Computed values

compound & space group & method & remark & formation energy [eV atom⁻¹] \\
\hline
CaPbZrTiO6 & #25 & PBE & doubtful: it includes the strain energy of another functional's geometry & -2.76 \\